{"formula": "γ-indium sulphide", "sg": "P-3m1", "xc": "DFT (r2SCAN)", "net spin moment [μB/atom]": 0.00}
{"formula": "orthorhombic PtPdCuS3", "sg": "Imm2", "xc": "DFT (r2SCAN)", "volume [Å³/atom]": 18.3}
{"formula": "monoclinic NbMgNa3O5", "sg": "P2/c", "xc": "hybrid DFT (HSE06)", "calculated Eg^dir [eV]": 4.53}
{"formula": "monoclinic Ru3RbO5N", "sg": "P2_1/m", "xc": "r2SCAN+rVV10", "volume [Å³/atom]": 14.9}
{"formula": "Ag2Sn2Te3", "sg": "R-3m", "xc": "hybrid DFT (HSE06)", "calculated bandgap [eV]": 0.76}
{"formula": "monoclinic CH5PO", "sg": "C2/m", "xc": "r2SCAN+rVV10", "net spin moment [μB/atom]": 0.00}
{"formula": "monoclinic YNaSiSe4", "sg": "P2_1", "case": "start: r²SCAN", "xc": "GW (G0W0 from r2SCAN)", "calculated bandgap [eV]": 3.77}
{"formula": "rhombohedral Cd2Ba3Li2S6", "sg": "R-3m", "xc": "hybrid DFT (HSE06)", "calculated bandgap [eV]": 2.99}
{"formula": "hexagonal SnAg2Te2", "sg": "P6_3/mmc", "xc": "r2SCAN+rVV10", "net spin moment [μB/atom]": 0.00}
{"formula": "cubic BiPd2Gd", "sg": "Fm-3m", "xc": "DFT (r2SCAN)", "heat of formation [eV per atom]": -0.73}
{"formula": "orthorhombic IrSbP", "sg": "P2_12_12", "xc": "r2SCAN+rVV10", "net spin moment [μB/atom]": 0.00}
{"formula": "hexagonal SnCdMg", "sg": "P6_3mc", "xc": "DFT (r2SCAN)", "net spin moment [μB/atom]": 0.00}
{"formula": "monoclinic ordered In0.8Ga0.2P", "sg": "C2", "xc": "DFT (r2SCAN)", "net spin moment [μB/atom]": 0.00}
{"formula": "rhombohedral Ni3Ca2F12", "sg": "R-3", "xc": "PET-OMat, harmonic, on a structure that the potential relaxed and DFT didn't", "frequency of the softest zone-centre optic mode with a machine-learning interatomic potential (negative when imaginary) [cm^-1]": 94, "highest Γ-point phonon frequency without LO-TO splitting (machine-learning potential) [cm^-1]": 630, "MLIP-predicted frequency of the softest cell-doubling mode (negative for an unstable mode) [cm^-1]": 50, "MLIP minimum phonon frequency ω_min (negative if imaginary, otherwise 0) [cm^-1]": 0, "MLIP maximum phonon frequency [cm^-1]": 634, "⟨ωph⟩ (ML potential) [cm^-1]": 282}
{"formula": "cubic MnO2 (manganese dioxide)", "sg": "Pa-3", "case": "double counting: following, kelvin: 600", "xc": "PBEsol+DMFT at 600 K", "minimum of the magnetic-ion character at the VBM and at the CBM (DMFT, 0 if gapless or if the gap is set by a wide band) [%]": 8, "DMFT average long-lived local moment per Mn atom [μ_B]": 4.8}
{"formula": "cubic Cs2ZrI6 (cesium zirconium iodide)", "sg": "Fm-3m", "xc": "DFT (r2SCAN)", "heat of formation [eV per atom]": -1.48}